Simulation summary

1. Cs2VO8P2 in Pnma: hybrid DFT (HSE06) calculated band gap E_g 4.40 eV
2. KFeHBP2O9 in P-1: hybrid DFT (HSE06) calculated band gap E_g 4.19 eV
3. Nb4MgO10 in P1: hybrid DFT (HSE06) calculated band gap E_g 1.27 eV
4. CoLiGe in P4/nmm: hybrid DFT (HSE06) calculated band gap E_g 0.00 eV
5. Rh2NiFe in I-4m2: hybrid DFT (HSE06) calculated band gap E_g 0.00 eV
6. PdRhYGe2 in P4/nmm: hybrid DFT (HSE06) calculated band gap E_g 0.00 eV
7. PtPd14Ni in Amm2: hybrid DFT (HSE06) calculated band gap E_g 0.00 eV
8. IrRb2Cl4F2 in C2/m: hybrid DFT (HSE06) calculated band gap E_g 1.63 eV
9. ZrKRb2OF5 in I4mm: hybrid DFT (HSE06) calculated band gap E_g 6.32 eV
10. Zr4GeTe4 in C2/m: r²SCAN+rVV10 calculated band gap E_g 0.00 eV
11. CrYb2H6 in Fm-3m: hybrid DFT (HSE06) calculated band gap E_g 1.11 eV
12. NiPt2 in P-3m1: hybrid DFT (HSE06) calculated band gap E_g 0.00 eV
13. NpPd2K2Se4 in C2/m: hybrid DFT (HSE06) calculated band gap E_g 0.00 eV
14. Pr2Ga in Pnma: DFT (r2SCAN) (remark: 4f levels left out) calculated band gap E_g 0.00 eV
15. InPdMg4 in I4/mcm: DFT (r2SCAN) calculated band gap E_g 0.00 eV
16. V2NpO6 in C2/m: hybrid DFT (HSE06) calculated band gap E_g 2.36 eV
17. CuK3Cs2Sb2 in R-3m: hybrid DFT (HSE06) calculated band gap E_g 1.73 eV
18. Ce2LaLiN4 in Cmcm: hybrid DFT (HSE06) calculated band gap E_g 1.78 eV
19. BiSeAt in P3m1: hybrid DFT (HSE06) calculated band gap E_g 1.78 eV
20. BaGaF5 in P212121: hybrid DFT (HSE06) calculated band gap E_g 8.54 eV
21. RbAg2AsS4 in I-42m: hybrid DFT (HSE06) calculated band gap E_g 1.70 eV
22. Sr2YRuO6 in Fm-3m: hybrid DFT (HSE06) calculated band gap E_g 2.12 eV
23. OsInMg2O6 in R3: hybrid DFT (HSE06) calculated band gap E_g 2.53 eV
24. Zn2NiCa2 in Ibam: DFT (r2SCAN) calculated band gap E_g 0.00 eV
25. Mg6Ge2Si in Immm: GW (G0W0 from r²SCAN) calculated band gap E_g 0.77 eV
26. UNa2KF6 in R3: hybrid DFT (HSE06) calculated band gap E_g 2.14 eV
27. AlZnAuTi in Pmmm: DFT (r2SCAN) calculated band gap E_g 0.00 eV
28. Au3Cu4Pd in Pmma: DFT (r2SCAN) calculated band gap E_g 0.00 eV
29. Ra3Gd2MoO9 in P-3m1: hybrid DFT (HSE06) calculated band gap E_g 3.12 eV
30. Ca2TaN3 in Cmc21: hybrid DFT (HSE06) calculated band gap E_g 4.04 eV
31. Hg4CaF12 in I4/mmm: DFT (r2SCAN) calculated band gap E_g 0.00 eV
32. Zn2PtCa8 in C2/m: DFT (r2SCAN) calculated band gap E_g 0.00 eV